First-principles data

Q: What does transition-state theory on optB88-vdW//r2SCAN+rVV10 give for the reaction Hf(NMe2)4 → C8H23HfN4* + H* (by C-H scission; Hf(NMe2)4 = tetrakis(dimethylamido)hafnium) at a full inhibitor layer of acetylacetone (enol) (bound by Hacac → C5H7O2* + ½ H2; 3.3 per nm²) on clean (110) surface of molybdenum (supercell area 1.54 nm², p_gas = 10 Pa) (remark: not checked against measurements; a product has no bond to the surface, and might desorb; assumes that the H is carried off; with estimated vibrations)?
A: The log10 of the site-normalised net rate (s⁻¹) at 150 °C, parallel reactions not considered is -21.4, the log10 of the site-normalised net rate (s⁻¹) at 250 °C, parallel reactions not considered is -18.5 and the log10 of the site-normalised net rate (s⁻¹) at 350 °C, parallel reactions not considered is -16.5.

Task: estimate the r2SCAN+rVV10 result for tetragonal (P42/nmc) ZrO2 with Gd on 6.25% of the cation sites, Sc on 6.25% of the cation sites and compensating vacancies on 3.12% of the O sites (stress-free, one quasi-random Zr28Gd2Sc2O62 cell) (remark: not checked against measurements).
Answer: B_VRH 188 GPa and shear modulus (Voigt–Reuss–Hill average) 57 GPa

Q: What does r2SCAN-D4//ωB97X-D3(BJ) give for the gas-phase reaction SiCl(CH3)3 + cyclo[CH2SiH2CH2SiH2] → Si(CH3)3(CH2SiH2CH2SiH2Cl) (second reactant: a molecular model of a carbosilane ring of two Si; surface modeled: a low-k organosilicate) (remark: not checked against measurements)?
A: The reaction enthalpy ΔH_r (298 K) is -74.6 kJ mol⁻¹.

Q: What does LAK on r2SCAN geometries give for an H atom (neighbours In at 1.74 Å (which has 4 O), In at 2.38 Å (6 O); nearest O at 2.38 and 2.73 Å) at interstitial H (charge -1; as H on metal; nearest metals In at 1.7 Å, In at 2.4 Å, In at 3.1 Å, Zn at 3.3 Å and Zn at 3.6 Å) in amorphous In-Ga-Zn oxide (In:Ga:Zn = 4:2:3) (remark: such values missed their lab check, which had only other elements; a learned potential made the glass; usually not the lowest form at this charge)?
A: The C_Q(²H) is 0.057 MHz and the η (EFG) is 0.25.

Task: estimate the PBEsol ΔSCF on r2SCAN+rVV10 geometries result for a surface Ru atom (bonded to 9 Ru, and to Br of the adsorbate; level with the adsorbate-free surface's top heavy atom; one of 3 alike) beside adsorbed atomic Br on pristine ruthenium (0001) substrate (surface concentration Γ = 0.99 nm⁻²).
Answer: Ru 3d5/2 core-level binding energy relative to E_F (calibrated against one experimental peak) 279.75 eV and XPS chemical shift of Ru 3d5/2 from the substrate component -0.25 eV

Task: estimate the scalar-relativistic Hartree-Fock result for the isolated neutral Cu–Pd diatomic system (lowest-energy state found, classical scattering from the repulsive branch, as a function of c.m. collision energy) (remark: not checked against measurements).
Answer: MTCS at 100 eV 4.15 Å², MTCS at 300 eV 2.59 Å², MTCS at 1000 eV 1.42 Å² and MTCS at 3000 eV 0.780 Å²

Q: What does r2SCAN ΔSCF on r2SCAN+rVV10 geometries give for a C atom (bonded to 2 H, C and S) of intact adsorbed HexSH on hydroxylated monoclinic HfO2(-111) surface (2.3 terminal OH/nm², 2.3 bridging OH/nm²) (surface concentration Γ = 0.76 nm⁻²) (remark: its lab check passed, but had no case like this)?
A: The carbon 1s ionisation energy referred to the adsorbate-free surface's vacuum level after calibration against a single measured line is 290.55 eV.

Q: What does r2SCAN+rVV10 give for non-polar orthorhombic (Pbcn) Hf0.5Zr0.5O2 with Ga on 6.25% of the cation sites and F on 3.12% of the anion sites (stress-free, one quasi-random Hf15Zr15Ga2O62F2 cell)?
A: The effective coordination number (ECN) of Ga is 5.7, the mean interatomic distance from Ga to its bonded neighbors is 1.985 Å, the effective coordination number (ECN) of Hf is 5.8, the mean interatomic distance from Hf to its bonded neighbors is 2.076 Å, the effective coordination number (ECN) of Zr is 5.7 and the mean interatomic distance from Zr to its bonded neighbors is 2.094 Å.

Q: What does r2SCAN give for an O atom (bonded to 1 In and 3 Zn; 3.03 Å from the defect) at an O vacancy holding two H (charge 0; as two H on metals; the missing O was bonded to 1 In and 3 Zn; nearest metals Zn at 1.9 Å, Zn at 2.1 Å, Zn at 2.2 Å, In at 2.3 Å and Zn at 3.0 Å) in amorphous In-Zn oxide (In:Zn = 1:3) (remark: not checked against measurements; a learned potential made the glass; with the core hole its sign may differ)?
A: The ΔE_B(O 1s, initial state) with respect to the pristine-film O average is 0.20 eV and the defect-induced initial-state shift in the O 1s binding energy of the same atom is 0.05 eV.

Q: What does r2SCAN give for substitutional Ti at the Al site in amorphous Al2O3 between two Mo(110) electrodes (z = 2.6 Å from the electrode's outer plane, interface 1, 4 O coordination, 8.9×10¹³ cm⁻²) (remark: one site in one model; not checked against measurements)?
A: The formation energy at the electrode's Fermi level (against hcp Ti and fcc Al) is 0.45 eV.

Task: estimate the rev-vdW-DF2 result for the reaction Ni(CH2CHCH2)(Cp)* → Ni(cyclo[CCHCHCHCH])(CH2CHCH2)* + H* on Al/Ni-terminated NiAl(110) precovered with 0.6 Ni(Cp) per nm² (lateral cell area: 1.64 nm²) (remark: DFT didn't follow the whole path).
Answer: breaking C-H bond distance at the TS 1.10 Å, rigid-slab imaginary frequency at the first-order saddle point, given as a positive number 88 1/cm, net Bader charge of the adsorbate at the transition state -0.13 e and ZPE difference between transition state and initial state -0.05 eV

Q: What does rev-vdW-DF2//r2SCAN+rVV10 give for the reaction Hf* + 4 F* + 3 C2H6(g) → Hf vacancy + HfF(C2H5)3(g) + 3 HF(g) at a top Hf atom (originally bonded to 6 F) on amorphous HfF4 (1.39 nm² cell) (remark: r2SCAN+rVV10 missed its lab check on which materials etch; one site of one small amorphous model)?
A: The net reaction energy per atom removed is 9.51 eV.

Task: estimate the HSE06-D3(BJ)//r2SCAN+rVV10 result for the reaction O-H* + HfCl4 → O-HfCl3* + HCl on hydroxyl-covered wurtzite ZnO(0001) (bridging OH coverage 5.6 nm⁻²) (slab cell with a surface area of 1.08 nm²) (remark: r2SCAN+rVV10 missed its lab check on barriers; includes a rearrangement of the surface; other bonds change too; the polar slab has an unscreened field).
Answer: E_a from the adsorbed state 0.99 eV

Task: estimate the r2SCAN result for an In atom (neighbours O at 2.11, 2.18, 2.24, 2.25 and 2.29 Å; H at 1.87 Å; nearest metal In at 3.07 Å; 1.87 Å from the defect) at an O vacancy holding two H (charge +2; as one H on metal and a hydroxyl; the missing O was bonded to 3 In; nearest metals In at 2.0 Å, In at 2.3 Å, In at 2.6 Å, In at 2.9 Å and In at 3.3 Å) in amorphous 5:1:6 indium-gallium-zinc oxide (remark: not checked against measurements; a learned potential made the glass; without the cell's charged background, about 0.2 eV higher per unit of positive charge; with the core hole its sign may differ).
Answer: ΔE_B(In 1s, initial state) with respect to the pristine-film In average 0.30 eV and defect-induced initial-state shift in the In 1s binding energy of the same atom 0.35 eV

Task: estimate the ωB97X-D3(BJ) result for gaseous OPh⁺ (singlet, cation of: phenoxyl radical).
Answer: q_Hirshfeld(O) -0.09 e, partial charge (Hirshfeld) of the C not bound to any H 0.18 e, least positive CH fragment charge (Hirshfeld) 0.11 e and highest net charge on an individual CH group from Hirshfeld population analysis 0.27 e

Q: What does r2SCAN on HSE06 geometries give for a Ga vacancy (V_Ga) in GaAs (charge -1, spin 1, about C3v symmetry, nucleus: As with 3 Ga at 2.43 Å, 3.63 Å from the atom with the most spin) (remark: probably depends on the cell's size; rough, as it's sensitive to the k-mesh)?
A: The quadrupole coupling constant e²qQ/h of ⁷⁵As is -48.6 MHz.